{"compound": "monoclinic Os3Sn15O14", "space_group": "Cm, no. 8", "system": "neutral vacancy on the Sn sublattice (site 5 of 11), 32 atoms per supercell", "method": "r²SCAN+D3(BJ)-ATM", "net spin moment of the cell [μB]": 2, "largest spin moment on one atom [μB]": 0.322}